Computed values

[PBE] InHg (R-3m, No. 166), (11-23) face: work function φ = 3.92 eV
[r2SCAN] ULaS2 (R-3m, No. 166): net magnetic moment μ = 0.76 μB/atom
[r2SCAN] ThNCl (P4/nmm, No. 129): net magnetic moment μ = 0.00 μB/atom
[r2SCAN] Cu4PtSm (F-43m, No. 216): crystallographic density Dx = 11.38 g/cm³, decomposition energy ΔEd (compound minus competing phases) = 52 meV/atom, electronic DOS g(EF) = 0.61 per eV per atom
[r2SCAN] Ag2PdHf2 (I4/mmm, No. 139): crystallographic density Dx = 12.30 g/cm³, decomposition energy ΔEd (compound minus competing phases) = 139 meV/atom, E_coh per atom = 4.71 eV atom⁻¹, electronic DOS g(EF) = 0.70 per eV per atom
[r2SCAN] Si, doped with 10^18.5 cm⁻³ Ga, grown at 1100 °C: log10 of the hole concentration in cm⁻³ = 18.38, log₁₀(solubility/cm⁻³) = 20.39, supersaturation of the dopant = -0.747 eV
[PBEsol] GaN: GaN with 1 Mg and 1 Zn added, and 2 Ga and 1 N removed, structure 1935e1: E − E_start = -1.06 eV
[PBE] ScO (Fm-3m), (111) surface: specific surface energy = 1.02 J/m^2